Calculated properties

Cu1 F4 Sr1 (I4/mcm, No. 140), neutral V(Sr), 24-site supercell | MN15 | net spin moment of the cell: 2 μB
O7 Ti2 V2(010) surface (C2/m, No. 12), 4.3 Å thick layer | PBEsol+DMFT | computed band gap: 0.79 eV
gamma-manganese dioxide(001) surface (C2/m, No. 12), 15.0 Å thick layer | r2SCAN meta-GGA (remark: not the ground state) | surface energy: 0.98 J/m²
CaSeO4 (calcium selenate) (Cmce, No. 64), N(O) (site 1 of 3), sublattice concentration 1/16 | r2SCAN meta-GGA (remark: doubtful) | computed widest gap near the Fermi level: 2.147 eV
Ag1 Au1 Ta1 (P4/nmm, No. 129) | EAM (force field) | volume: 17.5 Å³ per atom
chalcopyrite zinc tin phosphide, W(Sn), sublattice concentration 1/8 | r2SCAN meta-GGA | substitution energy: 1.69 eV
Au1 Pd2 V1(11-20) surface (R3m, No. 160), 6.9 Å thick layer | MACE-MPA-0 (machine-learned potential) | surface energy: 1.38 J/m²
CoPtNi3Al5 (P4mm), Hg substituting for Al (site 5 of 5), 1 in 20 | DFT-LDA | density of states within about 0.4 eV of the Fermi level: 0.473 states/eV per atom